DFT-r2SCAN gives Ta₂FeCoIr₂Zn₂ [P4̄m2] a bulk modulus of 207 GPa.
DFT-r2SCAN predicts that CsRu(AsO4)2 [P-3] has a ΔE to next VB (same spin) of 0.22 eV.
DFT-r2SCAN gives Sr2Zn4InSi3 [P-4m2] a number of electrons in occupied 3p states per Si atom of 3.9 and a band center ε_3p − EF of occupied Si states of -2.85 eV.
r2SCAN+rVV10 predicts that Sc(NH₃)Br₃ [P1̄] has an elastic stiffness constant C11 of 28.4 GPa, an elastic stiffness constant C12 of 5.9 GPa, an elastic stiffness constant C13 of 8.5 GPa, an elastic stiffness constant C22 of 28.5 GPa, an elastic stiffness constant C23 of 9.8 GPa and an elastic stiffness constant C33 of 29.0 GPa.
DFT-r2SCAN predicts that BaIr2GaB [I4mm] has an elastic stiffness constant C11 of 209 GPa, an elastic stiffness constant C12 of 58.4 GPa, an elastic stiffness constant C13 of 44.8 GPa, an elastic stiffness constant C33 of 89.7 GPa, an elastic stiffness constant C44 of 33.3 GPa and an elastic stiffness constant C66 of 87.2 GPa.
DFT-r2SCAN gives AgTaWO₆ [R3] an E_above_hull of 26 meV per atom, a cohesive energy (E_coh) of 6.23 eV per atom, a density of 8.14 g/cm3 and a DFT+SOC formation energy of -2.239 eV per atom.
DFT-r2SCAN gives MgTi₂Ir₃ [P4/mmm] a number of electrons in occupied 3d states per Ti atom of 2.8, a band center ε_3d − EF of occupied Ti states of -3.34 eV, a number of electrons in occupied 5d states per Ir atom of 8.1 and a band center ε_5d − EF of occupied Ir states of -3.50 eV.
DFT-r2SCAN predicts that V2Ni3Ir4 [C2/m] has a mean atoms-in-molecules (AIM) basin volume for V of 8.6 Å^3, a mean atoms-in-molecules (AIM) basin volume for Ni of 10.5 Å^3 and a mean atoms-in-molecules (AIM) basin volume for Ir of 16.5 Å^3.
DFT-HSE06 gives Na₃LiTi₂Si₄O₁₄·2H₂O [C2/c] a calculated band gap of 5.41 eV.
r2SCAN+U gives Ca₃Fe₂(SeO₃)₆ [R3̄c] a Pugh's ductility index (B/G) of 1.87, a vl of 4.96 km s⁻¹, a shear wave velocity of 2.77 km s⁻¹, an average sound speed v_avg of 3.08 km s⁻¹, a TD of 379 K and an amorphous limit of the lattice thermal conductivity of 0.99 W m⁻¹ K⁻¹.
In the lab, WO3 (monoclinic, P21/c) shows a density of 7.2 g/cm³. DFT-r2SCAN gives tungsten trioxide [P4̄2₁m] a density of 6.90 g/cm3.
r2SCAN+rVV10 predicts that Sr₈AsP₃Br₄ [R3̄m] has an E_above_hull of 1 meV per atom, a cohesive energy (E_coh) of 4.03 eV per atom and a density of 3.90 g/cm3.
DFT-r2SCAN gives Re2N [P63/mmc] a C_abs/V of a small sphere in water (400–700 nm) of 8.7 μm²/μm³ and a C_abs/V of a small sphere in water (700–1350 nm) of 4.9 μm²/μm³.
DFT-r2SCAN predicts that ScPd₈Sb₂ [C2/m] has a real part ε1 of the complex permittivity for 633 nm light of -1.0 and an ε″(633 nm) of 20.
DFT-HSE06 gives SrPdO₃ [R3̄c] a calculated Eg (direct) of 1.11 eV, a calculated band gap with SOC of 1.12 eV and a calculated direct band gap with SOC of 1.12 eV.
DFT-r2SCAN gives Ir₂CrGe [I4/mmm] a C_abs/V of a small sphere in water (400–700 nm) of 7.0 μm²/μm³ and a C_abs/V of a small sphere in water (700–1350 nm) of 2.2 μm²/μm³.
r2SCAN+rVV10 predicts that the 237Np Mössbauer effect in RbNiNpSe₃ [P2₁/m] has an isomer shift at Np nuclei (NpAl₂ standard) of 11 mm/s.
r2SCAN shifted to the HSE06 gap gives Ca₆RuN₅ [Cmcm] a calculated offset of the absorption onset above the band gap of 0.00 eV, an E_onset (direct absorption, α = 10/μm) of 3.27 eV, a direct optical absorption coefficient α at λ = 589 nm of 6.2 per μm and a limiting efficiency of a 0.5-micrometre-thick solar cell based on the direct absorption spectrum of 30.1 %.
Experimentally, MgCl2 (R-3m) has a band gap of 9.2 eV. DFT-HSE06 predicts that CdCl2-type magnesium chloride has a calculated Eg (direct) of 6.97 eV and a calculated band gap with SOC of 6.96 eV.
DFT-r2SCAN gives Sc₂Ni₂Zn₃ [C2/m] a mean net atomic charge of Sc from Bader analysis of 1.52 e, a mean net atomic charge of Ni from Bader analysis of -1.02 e and a mean net atomic charge of Zn from Bader analysis of -0.33 e.
DFT-r2SCAN predicts that KSn2(PO4)3 [R-3] has a hydrostatic bulk modulus of 57.1 GPa.
DFT-r2SCAN predicts that Y2Au3Al6 [P-62m] (remark: metallic, and in good metals electrons carry most of the heat) has a Pugh's ductility index (B/G) of 2.61, a vl of 4.61 km s⁻¹, a shear wave velocity of 2.32 km s⁻¹, an average sound speed v_avg of 2.60 km s⁻¹, a TD of 287 K and an amorphous limit of the lattice thermal conductivity of 0.71 W m⁻¹ K⁻¹.
DFT-r2SCAN gives PtAlCrO₆ [P4₂nm] (remark: metallic, and in good metals electrons carry most of the heat) a Pugh's ductility index (B/G) of 2.10, a vl of 7.58 km s⁻¹, a shear wave velocity of 4.09 km s⁻¹, an average sound speed v_avg of 4.56 km s⁻¹, a TD of 638 K and an amorphous limit of the lattice thermal conductivity of 1.9 W m⁻¹ K⁻¹.
DFT-r2SCAN predicts that Tm3AuO6 [P-1] has an electron DOS effective mass of 2.6 m_e, an effective density of states in the conduction band at 300 K of 1e+20 cm^-3, a ΔE to next CB of 3.20 eV, an effective mass of a hole (m*h) of 2.1 m_e, a hole density-of-states effective mass of 2.3 m_e and an effective valence band density of states (300 K) of 9e+19 cm^-3.